First-principles data

Crystal	Space group	Case	Functional	Result
Ge$_{2}$InSbTe$_{5}$	P3m1	-1.6% uniaxial strain along [1-100]	r2SCAN+rVV10	density of states within about 0.2 eV of the Fermi level 0.275 states/eV per atom; energy relative to the unstrained cell 1.262 meV/atom; uniaxial stress, positive in tension -0.800 GPa
BaPd$_{2}$As$_{2}$	C2/m	-	LDA	density of states within about 0.2 eV of the Fermi level 0.442 states/eV per atom
cubic ZrN	-	-	r2SCAN	density of states within about 0.2 eV of the Fermi level 0.323 states/eV per atom; mean Fermi velocity 10.48 10⁵ m/s
SbAl$_{3}$N$_{2}$P$_{2}$	Pm	at 20 GPa	r2SCAN+rVV10	density of states within about 0.2 eV of the Fermi level 0.124 states/eV per atom